Calculated properties

With PBEsol, we obtain for Sn5Si2C (P3m1, #156) (at a pressure of 8 GPa) a min. optical phonon freq. at Γ (imag. as negative) of 12.12 cm⁻¹.
Calculations on InGa3As2Sb2 (R3m, #160) (biaxially strained by +3% in the (11-20) plane) with r2SCAN yield a strain energy of 17.28 meV atom⁻¹ and an average of the two in-plane principal stresses (tension taken as positive) of 3.222 GPa.